Simulation summary

1. Y3ZrO6 [R-3], (11-20) surface: r2SCAN+rVV10 (remark: may be polar) surface energy γ 1.23 J m-2
2. Ni2In-type calcium difluoride, (11-23) facet: r2SCAN+rVV10 surface energy γ 0.36 J m-2; vs experimental value: CaF2 (Fm-3m): surface energy 0.45 J/m² (experimental)